First-principles data

hexagonal Rb2GeF6 in P6_3mc, Ra_Rb (site 1 of 2), 1/8 substitution; r2SCAN (remark: doubtful: the cell isn't fully relaxed); substitution energy: -0.28 eV
monoclinic Ti3PbO7 in P2_1/m, In_Pb, 1/4 substitution; PET-OMat-S (machine-learned potential); substitution energy: 0.28 eV
tetragonal ZrCo2Si2 in I4/mmm, Ge_Si, 1/10 substitution; HSE06 (remark: doubtful: it includes the strain energy of another functional's geometry); substitution energy: 0.85 eV
V6AlSn in Pm-3, In substituting for Al, 1 in 4; r2SCAN; substitution energy: 0.74 eV
tetragonal Ga7P2As5 in I-4m2, Te_As (site 3 of 3), 1/10 substitution; LDA (remark: doubtful: it includes the strain energy of another functional's geometry); substitution energy: 1.10 eV
tetragonal RhMo2Ti2 in I4/mmm, Hf_Mo, 1/10 substitution; HSE06; substitution energy: 1.07 eV
tetragonal AgRuSc2C in P4/mmm, Au_Ru, 1/6 substitution; MACE-MPA-0 (machine-learned potential); substitution energy: 0.57 eV
Ba3NiO4 in R-3c, La substituting for Ba, 1 in 12; AM05 (remark: doubtful: it includes the strain energy of another functional's geometry); substitution energy: -1.51 eV
orthorhombic Cd2Mg2CsAs3 in Pmmm, Ga_Cd, 1/8 substitution; PBEsol (remark: doubtful); substitution energy: 0.31 eV
cubic ordered Mg0.75Zn0.25O in P-43m, P_O, 1/16 substitution; HSE06 (remark: doubtful: it includes the strain energy of another functional's geometry); substitution energy: 7.11 eV
Lu2Si2O7 in C2/m, Se substituting for O (site 3 of 3), 1 in 28; PBEsol (remark: doubtful: the cell isn't fully relaxed); substitution energy: 5.06 eV
monoclinic Sc8As4S3 in C2/m, Zr_Sc (next to 2 As and 3 S), 1/16 substitution; HSE06; substitution energy: 0.71 eV
hexagonal Tl3BO3 in P6_3/m, Si_B, 1/4 substitution; MACE-MPA-0 (machine-learned potential); substitution energy: 0.44 eV
tetragonal GeS2 in I-42d, Bi_S, 1/20 substitution; PET-OMat-S (machine-learned potential); substitution energy: 1.41 eV
monoclinic AlZn2Ba2 in C2/m, Ag_Zn (9-fold site), 1/12 substitution; PBEsol; substitution energy: -0.15 eV
chalcopyrite CdGeAs2 in I-42d, Fe_Cd, 1/8 substitution; PBEsol (remark: doubtful); substitution energy: 1.24 eV